Computed values

crystal & symmetry & case & method & result & experiment \\
\hline
Sr$_5$Sn$_2$Bi & I4/mcm, tetragonal & - & r2SCAN+rVV10 & ρ 4.95 g cm⁻³; atomization energy per atom 3.29 eV atom⁻¹ & - \\
ReSbO$_6$ & R-3, rhombohedral & - & r2SCAN & ρ 6.89 g cm⁻³; signed distance to the hull of all other phases (positive above) 45 meV atom⁻¹; atomization energy per atom 4.89 eV atom⁻¹ & - \\
BiMg2O4 & Fd-3m & - & r2SCAN & ρ 6.21 g cm⁻³; signed distance to the hull of all other phases (positive above) 58 meV atom⁻¹; atomization energy per atom 4.54 eV atom⁻¹; total density of states (TDOS) at E$_F$ 0.04 per eV per atom & - \\
Y2Si2O7 & P21/m & - & r2SCAN & ρ 4.06 g cm⁻³; signed distance to the hull of all other phases (positive above) 6 meV atom⁻¹; atomization energy per atom 6.91 eV atom⁻¹ & Y2Si2O7 (phase not stated): density 4.06 g/cm³ \\
La7CeAg8O16 & R-3m & - & B3LYP & ρ 5.79 g cm⁻³; signed distance to the hull of all other phases (positive above) 26 meV atom⁻¹ & - \\
Nb$_3$WSe$_8$ & Cm, monoclinic & - & r2SCAN+rVV10 & ρ 6.91 g cm⁻³; signed distance to the hull of all other phases (positive above) 9 meV atom⁻¹; atomization energy per atom 5.07 eV atom⁻¹; total density of states (TDOS) at E$_F$ 0.20 per eV per atom & - \\
ZrNbN$_2$ & R-3m, rhombohedral & - & r2SCAN & ρ 7.76 g cm⁻³; signed distance to the hull of all other phases (positive above) 108 meV atom⁻¹; atomization energy per atom 6.95 eV atom⁻¹; total density of states (TDOS) at E$_F$ 0.35 per eV per atom & - \\
YZrGa$_3$ & Cmmm, orthorhombic & - & r2SCAN & ρ 6.36 g cm⁻³; signed distance to the hull of all other phases (positive above) 151 meV atom⁻¹; atomization energy per atom 4.27 eV atom⁻¹; total density of states (TDOS) at E$_F$ 0.40 per eV per atom & - \\
FeTi$_4$S$_8$ & C2/m, monoclinic & - & r2SCAN & ρ 3.57 g cm⁻³; atomization energy per atom 5.04 eV atom⁻¹; total density of states (TDOS) at E$_F$ 0.442 per eV per atom & - \\
rock-salt ScSb & Fm-3m & no spin & r2SCAN & ρ 5.44 g cm⁻³; atomization energy per atom 4.41 eV atom⁻¹; total density of states (TDOS) at E$_F$ 0.144 per eV per atom & ScSb (Fm-3m): cohesive energy 774 kJ/mol (heats of formation) \\
Sr5Nb3O12F & P63/m & - & r2SCAN+rVV10 & ρ 4.48 g cm⁻³; signed distance to the hull of all other phases (positive above) 70 meV atom⁻¹; atomization energy per atom 6.36 eV atom⁻¹ & - \\
FeZr$_{32}$Te$_{31}$ & Cm, monoclinic & - & r2SCAN & ρ 7.29 g cm⁻³; signed distance to the hull of all other phases (positive above) 65 meV atom⁻¹; atomization energy per atom 4.97 eV atom⁻¹; total density of states (TDOS) at E$_F$ 0.36 per eV per atom & - \\
ZrNi$_4$P$_2$ & P4$_2$/mnm, tetragonal & - & r2SCAN & ρ 7.64 g cm⁻³; signed distance to the hull of all other phases (positive above) -20 meV atom⁻¹; atomization energy per atom 5.29 eV atom⁻¹; total density of states (TDOS) at E$_F$ 0.82 per eV per atom & - \\
Ti2Cu & I4/mmm & - & r2SCAN & ρ 5.80 g cm⁻³; signed distance to the hull of all other phases (positive above) -21 meV atom⁻¹; atomization energy per atom 4.54 eV atom⁻¹; total density of states (TDOS) at E$_F$ 0.45 per eV per atom & - \\
W2N & P63/mmc & - & r2SCAN & ρ 17.44 g cm⁻³; signed distance to the hull of all other phases (positive above) 72 meV atom⁻¹; atomization energy per atom 7.16 eV atom⁻¹; total density of states (TDOS) at E$_F$ 0.53 per eV per atom & W2N (Fm-3m): density 17.893 g/cm³ (X-ray density) \\
BaNd$_2$S$_4$ & I-42d, tetragonal & - & HSE06 & ρ 5.35 g cm⁻³; signed distance to the hull of all other phases (positive above) 56 meV atom⁻¹ & BaNd2S4 (CaFe2O4 type, Pnma): density 4.83 g/cm³ (X-ray density) \\
SiSe & Pnma, orthorhombic & non-spin-polarized & r2SCAN+rVV10 & ρ 4.11 g cm⁻³; atomization energy per atom 3.91 eV atom⁻¹; total density of states (TDOS) at E$_F$ 0.035 per eV per atom & - \\
ZrPdAl & Amm2, orthorhombic & - & r2SCAN & ρ 7.21 g cm⁻³; signed distance to the hull of all other phases (positive above) 64 meV atom⁻¹; atomization energy per atom 5.20 eV atom⁻¹; total density of states (TDOS) at E$_F$ 0.57 per eV per atom & - \\
MnPt$_5$Si & P4/mmm, tetragonal & - & r2SCAN & ρ 16.48 g cm⁻³; signed distance to the hull of all other phases (positive above) 8 meV atom⁻¹; atomization energy per atom 5.81 eV atom⁻¹; total density of states (TDOS) at E$_F$ 0.55 per eV per atom & - \\
DyNiGa$_5$ & P4/mmm, tetragonal & - & r2SCAN & ρ 7.92 g cm⁻³; signed distance to the hull of all other phases (positive above) 10 meV atom⁻¹; total density of states (TDOS) at E$_F$ 0.36 per eV per atom & - \\
alpha-PbO2-type SnO$_2$ & - & - & r2SCAN & ρ 7.03 g cm⁻³; signed distance to the hull of all other phases (positive above) 17 meV atom⁻¹; atomization energy per atom 4.83 eV atom⁻¹ & SnO2 (P42/mnm): cohesive energy 1381.1 kJ/mol (atomisation enthalpy at 298 K); SnO2 (tetragonal, P42/mnm): density 6950 kg/m³ (293 K) \\
wurtzite CdO & - & - & r2SCAN & ρ 6.56 g cm⁻³; atomization energy per atom 3.13 eV atom⁻¹ & CdO (Fm-3m): cohesive energy 148 kcal/mol; CdO (rock-salt, Fm-3m): density 8.15 g/cm³ \\
PdThTe2 & P3m1 & - & r2SCAN+rVV10 & ρ 7.63 g cm⁻³; signed distance to the hull of all other phases (positive above) 45 meV atom⁻¹; atomization energy per atom 5.04 eV atom⁻¹ & - \\
Be$_{35}$PdO$_{36}$ & Cm, monoclinic & - & r2SCAN & ρ 3.26 g cm⁻³; signed distance to the hull of all other phases (positive above) 68 meV atom⁻¹; atomization energy per atom 6.17 eV atom⁻¹ & - \\
WNi$_2$ & Immm, orthorhombic & - & r2SCAN & ρ 13.77 g cm⁻³; signed distance to the hull of all other phases (positive above) 24 meV atom⁻¹; atomization energy per atom 5.79 eV atom⁻¹; total density of states (TDOS) at E$_F$ 0.58 per eV per atom & - \\
Pd4Cu3Ga2 & I4/mmm & - & r2SCAN & ρ 10.34 g cm⁻³; signed distance to the hull of all other phases (positive above) 56 meV atom⁻¹; atomization energy per atom 4.14 eV atom⁻¹; total density of states (TDOS) at E$_F$ 0.29 per eV per atom & - \\
BaPtSn3 & I4mm & - & r2SCAN & ρ 8.41 g cm⁻³; signed distance to the hull of all other phases (positive above) -63 meV atom⁻¹; atomization energy per atom 4.20 eV atom⁻¹; total density of states (TDOS) at E$_F$ 0.34 per eV per atom & - \\
GaAl$_2$N$_3$ & Cm, monoclinic & - & r2SCAN & ρ 4.27 g cm⁻³; signed distance to the hull of all other phases (positive above) 6 meV atom⁻¹; atomization energy per atom 5.36 eV atom⁻¹ & - \\
CsZn4P3 & P4/mmm & - & r2SCAN & ρ 4.72 g cm⁻³; signed distance to the hull of all other phases (positive above) -46 meV atom⁻¹; atomization energy per atom 2.51 eV atom⁻¹ & - \\
CeTc4P2 & P42/mnm & - & r2SCAN & ρ 9.05 g cm⁻³; signed distance to the hull of all other phases (positive above) 32 meV atom⁻¹; atomization energy per atom 5.87 eV atom⁻¹; total density of states (TDOS) at E$_F$ 0.67 per eV per atom & - \\
double perovskite Ba$_2$MnMoO$_6$ & Fm-3m, cubic & - & r2SCAN+U & ρ 6.28 g cm⁻³; signed distance to the hull of all other phases (positive above) -37 meV atom⁻¹ & - \\
Pd5AlTe & P4/mmm & - & r2SCAN & ρ 9.75 g cm⁻³; signed distance to the hull of all other phases (positive above) 13 meV atom⁻¹; atomization energy per atom 4.27 eV atom⁻¹; total density of states (TDOS) at E$_F$ 0.46 per eV per atom & - \\